Calculated properties

CaNbO3 (Pnma), interstitial Co / DFT-r2SCAN / single-atom cobalt binding energy in the host: -2.63 eV / volume change on inserting one Co atom: 6.0 Å^3 / change in the cell's net magnetic moment due to a single cobalt interstitial: 0.02 μB
Sc6IrO12 (R-3), interstitial Co / DFT-r2SCAN (remark: may include the filling of a band) / single-atom cobalt binding energy in the host: 1.26 eV
Zr2GeN (P63/mmc), interstitial Co / DFT-r2SCAN / single-atom cobalt binding energy in the host: -0.41 eV / volume change on inserting one Co atom: 8.2 Å^3 / change in the cell's net magnetic moment due to a single cobalt interstitial: 0.00 μB
ScZr3N4 (Pm-3m), interstitial Co / DFT-r2SCAN / single-atom cobalt binding energy in the host: -5.69 eV / volume change on inserting one Co atom: 14.8 Å^3 / change in the cell's net magnetic moment due to a single cobalt interstitial: 0.00 μB